1. low quartz (silicon dioxide), Si-site Mg paired with interstitial F, charge -2, spin 1/2, about C1 symmetry, nucleus: Si with 4 O at 1.64 to 1.69 Å and 1 F at 1.77 Å, 1.67 Å from the atom with the most spin: hybrid DFT (HSE06) (remark: the isotropic part lacks core polarization) smallest-magnitude principal value of the ²⁹Si hyperfine tensor 34.0 MHz, ²⁹Si A-tensor principal component of second-largest magnitude 36.6 MHz, ²⁹Si HF tensor principal value A_ii (largest in magnitude) 37.2 MHz
2. β-silicon nitride, N-site Sb, charge -3, spin 1/2, on the N site with 3 Si at a mean 1.74 Å, about C1 symmetry, nucleus: Si with 3 N at 1.78 to 1.84 Å and 1 Sb at 2.49 Å, 2.49 Å from the atom with the most spin: hybrid DFT (HSE06) (remark: this charge is never the stable one; the isotropic part lacks core polarization) smallest-magnitude principal value of the ²⁹Si hyperfine tensor -65.3 MHz, ²⁹Si A-tensor principal component of second-largest magnitude -75.0 MHz, ²⁹Si HF tensor principal value A_ii (largest in magnitude) -114 MHz
3. 4H-silicon carbide, C-site N paired with interstitial O, 4H polytype, charge 0, spin 1/2, on the quasi-cubic site of C, about Cs symmetry, nucleus: Si with 1 N at 1.81 Å and 3 C at 1.87 Å, 2.73 Å from the atom with the most spin: hybrid DFT (HSE06) (remark: this charge is never the stable one; rough, as it's sensitive to the k-mesh; the isotropic part lacks core polarization) smallest-magnitude principal value of the ²⁹Si hyperfine tensor -6.06 MHz, ²⁹Si A-tensor principal component of second-largest magnitude -6.77 MHz, ²⁹Si HF tensor principal value A_ii (largest in magnitude) -15.5 MHz
4. silicon-I, Zn at a substitutional site paired with interstitial Fe, charge 0, spin 2, about Cs symmetry, nucleus: Si with 4 Si at 2.34 to 2.36 Å, 4.81 Å from the atom with the most spin, mean of 2 alike: hybrid DFT (HSE06) (remark: the isotropic part lacks core polarization) smallest-magnitude principal value of the ²⁹Si hyperfine tensor -4.98 MHz, ²⁹Si A-tensor principal component of second-largest magnitude -5.08 MHz, ²⁹Si HF tensor principal value A_ii (largest in magnitude) -9.07 MHz
5. sinoite (disilicon dinitride oxide), Si-site Zn, charge +1, spin 3/2, about C1 symmetry, nucleus: Si with 1 O at 1.61 Å and 3 N at 1.70 to 1.74 Å, 1.74 Å from the atom with the most spin, mean of 3 alike: hybrid DFT (HSE06) (remark: not fully relaxed; the isotropic part lacks core polarization) smallest-magnitude principal value of the ²⁹Si hyperfine tensor 9.72 MHz, ²⁹Si A-tensor principal component of second-largest magnitude 9.97 MHz, ²⁹Si HF tensor principal value A_ii (largest in magnitude) 10.3 MHz